DFT results

Compound; Symmetry; Case; Functional; Remark; Result
BaZnAlSi2; #119; -; DFT (r2SCAN); -; ρ(300 K) 43 uOhm cm
Na2In3BrCl4; #12; -; mBEEF; doubtful: it includes the strain energy of another functional's geometry; formation energy referenced to the C2/m phases of Na2In3Br5 and Na2In3Cl5 -4.817 meV atom⁻¹
tin disulfide; #166; +3% uniaxial strain along [1-100]; rVV10; -; "strain energy 6.330 meV atom⁻¹; uniaxial stress (tension positive) 2.820 GPa"
rhombohedral potassium iodate; -; -; hybrid DFT (HSE06); -; frequency of the lowest Γ-point optical mode (negative values denote imaginary frequencies) 80.97 1/cm